With r2SCAN meta-GGA, we obtain for Zn2MnWN4 [I-42m, no. 121] a Zn 3d orbital occupancy per atom of 9.9, a centre of gravity of the occupied Zn 3d states with respect to the top of the valence band of -6.83 eV, a Mn 3d orbital occupancy per atom of 5.2, a centre of gravity of the occupied Mn 3d states with respect to the top of the valence band of -2.71 eV, a W 5d orbital occupancy per atom of 3.6 and a centre of gravity of the occupied W 5d states with respect to the top of the valence band of -5.08 eV.
With r2SCAN meta-GGA, we obtain for Y3Pd2Sn3 [P-62m, no. 189] an ε2 at 0.5 eV excluding the intraband (Drude) term of 66, an ε2 at 0.75 eV excluding the intraband (Drude) term of 71, an ε2 at 1 eV excluding the intraband (Drude) term of 38, an ε2 at 1.25 eV excluding the intraband (Drude) term of 25, an ε2 at 1.5 eV excluding the intraband (Drude) term of 21 and an ε2 at 2 eV excluding the intraband (Drude) term of 15.
With r2SCAN+rVV10, we obtain for Sr6AsP3 [P21/c] a convex hull distance ΔE_hull of 64 meV/atom, an E_coh per atom of 3.77 eV/atom and a ρ_calc of 3.43 g/cm³.
With r2SCAN+U, we obtain for perovskite erbium manganite a density of states effective mass for electrons of 1.9 m_e, a Nc at 300 K of 6.8e+19 cm^-3, an energy separation to the next conduction band of the same spin of 0.36 eV, a separation between Ec↑ and Ec↓ of 1.90 eV, a hole mass of 2.6 m_e and a density of states effective mass of holes of 2.7 m_e.